r2SCAN meta-GGA predicts that WFe4Al5 [P4/mmm] has an average Bader charge of W of -1.50 e, an average Bader charge of Fe of -1.01 e and an average Bader charge of Al of 1.11 e.
r2SCAN+rVV10 predicts that Rb2SiTeSe2 [C2/m] has an average Bader charge of Rb of 0.81 e, an average Bader charge of Si of 1.83 e, an average Bader charge of Te of -0.91 e and an average Bader charge of Se of -1.27 e.
r2SCAN meta-GGA predicts that HfGa2Al6 [C2/m] has an average Bader charge of Hf of 0.96 e, an average Bader charge of Ga of -0.87 e and an average Bader charge of Al of 0.13 e.
r2SCAN meta-GGA predicts that Al5Se8 [F-43m] has an average Bader charge of Al of 2.23 e and an average Bader charge of Se of -1.39 e.
r2SCAN+rVV10 gives Y6SnGe2Se3 [C2/m] an average Bader charge of Y of 1.74 e, an average Bader charge of Sn of -1.84 e, an average Bader charge of Ge of -2.07 e and an average Bader charge of Se of -1.48 e.
r2SCAN meta-GGA predicts that Sc12PdIn3 [P4/mmm] has an average Bader charge of Sc of 0.90 e, an average Bader charge of Pd of -2.96 e and an average Bader charge of In of -2.42 e.
r2SCAN+U gives BaBi2CoO2(PO4)2 [P21/c] an average Bader charge of Ba of 1.69 e, an average Bader charge of Bi of 2.02 e, an average Bader charge of Co of 1.47 e, an average Bader charge of P of 3.86 e and an average Bader charge of O of -1.49 e.
r2SCAN+rVV10 predicts that C21H13NOS2 [P-1] has an average Bader charge of C of 0.06 e, an average Bader charge of H of 0.07 e, an average Bader charge of O of -1.19 e, an average Bader charge of N of -1.33 e and an average Bader charge of S of 0.12 e.
r2SCAN meta-GGA gives YNi2Pt3 [P6/mmm] an average Bader charge of Y of 1.91 e, an average Bader charge of Ni of 0.07 e and an average Bader charge of Pt of -0.69 e.
r2SCAN meta-GGA gives Ca2NiIr3Ge4 [P-4m2] an average Bader charge of Ca of 1.44 e, an average Bader charge of Ni of -0.11 e, an average Bader charge of Ir of -1.24 e and an average Bader charge of Ge of 0.24 e.
r2SCAN+U gives Ba2Cu(BO3)2 [C2/m] an average Bader charge of Ba of 1.62 e, an average Bader charge of Cu of 1.17 e, an average Bader charge of B of 2.40 e and an average Bader charge of O of -1.54 e.
r2SCAN meta-GGA gives CeMg [P4/mmm] an average Bader charge of Ce of 0.53 e and an average Bader charge of Mg of -0.53 e.
r2SCAN meta-GGA gives SrCuPu2N4 [Cmcm] an average Bader charge of Sr of 1.49 e, an average Bader charge of Cu of 0.56 e, an average Bader charge of Pu of 2.01 e and an average Bader charge of N of -1.52 e.
r2SCAN meta-GGA gives RbO2H2F [P-421m] an average Bader charge of Rb of 0.91 e, an average Bader charge of O of -0.68 e, an average Bader charge of H of 0.65 e and an average Bader charge of F of -0.83 e.
r2SCAN meta-GGA gives Ni6In2C [P4/mmm] an average Bader charge of Ni of -0.01 e, an average Bader charge of In of 0.54 e and an average Bader charge of C of -1.02 e.
r2SCAN meta-GGA predicts that PrP5O14 [P21/c] has an average Bader charge of Pr of 2.47 e, an average Bader charge of P of 3.88 e and an average Bader charge of O of -1.56 e.